Computed values

Crystal & Symmetry & System & Functional & Nearest-neighbor distance of Ti at the dislocation core, charge state 0 [Å] & Löwdin atomic charge of Ti at the dislocation core (defect charge state 0) [e] & Core-centre distance of the minimum-energy site, charge 0 [Å] & Excess Voronoi cell volume in the defect-free core at its preferred segregation site (charge state 0) [%] \\
\hline
SiC & F-43m & Ti on Si's site at the C core of the 30° Shockley partial, Burgers vector 1/6⟨112⟩, line along ⟨110⟩, glide plane (111), core structure: glide set, with its core atoms paired along the line, one defect per 12.3 Å of line & r2SCAN meta-GGA & 1.97 & 1.19 & 2.7 & 4.5 \\